First-principles data

According to PBEsol, Ir-site Nb in pyrite iridium dioxide (1 of 8 replaced) has a density of states within about 0.4 eV of the Fermi energy of 0.484 states/eV per atom.
According to RPBE, Zr-site Nb in ZrTiN₂ in R3̄m (1 of 7 replaced) (remark: doubtful: it includes the strain energy of another functional's geometry) has a substitution energy E_sub of 1.46 eV.
According to PBEsol, Ge substituting for Si in Li2Si in R-3m (1 in 8) has a density of states within about 0.4 eV of the Fermi energy of 0.187 states/eV per atom.
According to PBE, Ge-site As in Si₇Ge in P4̄3m (1 of 4 replaced) has a substitution energy E_sub of 0.40 eV.